Task: estimate the DFT-r2SCAN result for Cu10Sb3 in P6_3/m.
Answer: nearest neighbours (Cu–Cu) 2.55 Å and nearest neighbours (Cu–Sb) 2.69 Å

Q: What does DFT-r2SCAN give for NiPdP in P4/nmm?
A: The nearest neighbours (Ni–P) is 2.26 Å and the nearest neighbours (Pd–P) is 2.31 Å.

Q: What does DFT-r2SCAN give for Ti4NbGe3 in I4/mcm?
A: The nearest neighbours (Ge–Ge) is 2.56 Å, the nearest neighbours (Nb–Nb) is 2.56 Å and the nearest neighbours (Ti–Ge) is 2.64 Å.

Q: What does r2SCAN+rVV10 give for BaRhSb2 in Cmcm?
A: The nearest neighbours (Rh–Sb) is 2.61 Å and the nearest neighbours (Ba–Sb) is 3.58 Å.